Computed values

Q: What does PET-OMat-S (machine-learned potential) give for CoNiSn (No. 156)?
A: The C44 is 15.07 GPa, the Voigt-Reuss-Hill Poisson ratio ν_VRH is 0.404, the aggregate compressional wave velocity VP is 4.453 km/s, the polycrystalline shear wave velocity is 1.787 km/s and the Debye characteristic temperature from elastic data is 251.0 K.

Task: estimate the LDA result for ZrPtSi (No. 216) (-1.5% biaxial strain in the (001) plane).
Answer: calculated bandgap energy 1.38 eV

Q: What does SevenNet-l3i5 (machine-learned potential) give for Al2TaNbO8 (No. 8) (+1.2% biaxial strain in the (010) plane)?
A: The average volume per atom is 12.4 Å3/atom.

Q: What does EAM (force field) give for NiCu2Al (No. 160) (remark: doubtful: it relaxed to a cell whose proportions differ from the given one's by over 8%)?
A: The modulus of rigidity (Hill average) is 27.04 GPa, the Young's modulus (Voigt–Reuss–Hill average) is 72.67 GPa, the C11 is 122.2 GPa, the C12 is 56.80 GPa, the C13 is 45.63 GPa and the C33 is 158.4 GPa.

Q: What does LDA give for MoReS4 (No. 187) (on the lattice of MoReSe4)?
A: The mean density of states in a window of roughly ±0.2 eV centred on EF is 0.521 states/eV per atom.

Task: estimate the SevenNet-0+D3(BJ) (machine-learned potential) result for SbGaAlN3 (Cc) (remark: without LO-TO splitting).
Answer: highest optical phonon frequency at Γ 735 cm⁻¹

Q: What does LAK give for Ca2P (R-3m) (-1.5% biaxial strain in the (0001) plane, other dimensions held)?
A: The mean density of states in a window of roughly ±0.2 eV centred on EF is 0.441 states/eV per atom and the mean Fermi speed is 3.873 10⁵ m/s.

Q: What does rSCAN give for SiCO4 (No. 4)?
A: The electron band mass is 0.55 m_e.